DFT results

[r2SCAN+U] orthorhombic PtFeNaO4 [No. 26]: formation energy = -1.39 eV/atom
[r²SCAN] SrSc4O6 [C2/m]: formation energy = -3.44 eV/atom
[optB86b-vdW] 1T-ZrSe2 [P-3m1]: formation energy = -1.37 eV/atom
[r²SCAN] monoclinic Al2B5 [No. 12]: formation energy = -0.03 eV/atom
[r²SCAN] monoclinic Ni4VO8PF2 [No. 14]: formation energy = -1.95 eV/atom
[r²SCAN] rhombohedral MgSi8C8 [No. 166]: formation energy = -0.25 eV/atom
[HSE] Rb3Mo2N5 [R-3c]: formation energy = -0.39 eV/atom
[r2SCANh] triclinic Ti5Zr3Bi8O28 [No. 1]: formation energy = -2.49 eV/atom
[r²SCAN] monoclinic V2ThSrO8 [No. 7]: formation energy = -3.21 eV/atom
[r²SCAN] LiMgPdSi [F-43m]: formation energy = -0.52 eV/atom
[r²SCAN] trigonal Ti5Al2Si2N10 [No. 164]: formation energy = -1.61 eV/atom
[r²SCAN] AgAs6 [R-3]: formation energy = 0.12 eV/atom
[r2SCAN+U] tetragonal WBeO4 [No. 88]: formation energy = -2.32 eV/atom
[HSE] orthorhombic ReTaSi4 [No. 22]: formation energy = -0.36 eV/atom
[r2SCAN+U] orthorhombic UBaO4 [No. 57]: formation energy = -3.41 eV/atom [measured: formation enthalpy = -1988.2 kJ/mol (298 K)]
[HSE] trigonal La2BaGeTe2 [No. 164]: formation energy = -1.64 eV/atom
[r2SCAN+rVV10] orthorhombic Cs4OF2 [No. 65]: formation energy = -2.18 eV/atom
[r2SCANh] beta-SrCN2 [No. 166]: formation energy = -0.98 eV/atom [measured: SrCN2 (phase not stated): formation enthalpy = -72.5 kcal/mol (298 K)]
[HSE] triclinic WAl6O12 [No. 2]: formation energy = -2.89 eV/atom
[r²SCAN] monoclinic NiO2 [No. 10]: formation energy = -0.84 eV/atom
[r²SCAN] tetragonal MoNb4SiP2 [No. 140]: formation energy = -0.79 eV/atom
[r2SCAN+rVV10] orthorhombic AlAg2 [No. 63]: formation energy = -0.05 eV/atom
[r²SCAN] triclinic Zn11SiSb10 [No. 1]: formation energy = -0.03 eV/atom
[r2SCAN+U] trigonal WRh2O6 [No. 150]: formation energy = -1.51 eV/atom